DFT results

Pt2 Si1 Y1 [#62] by the RPA on formation and cohesion (on r²SCAN's orbitals) => cohesive energy by the RPA 6.16 eV per atom, formation energy by the RPA -1.185 eV per atom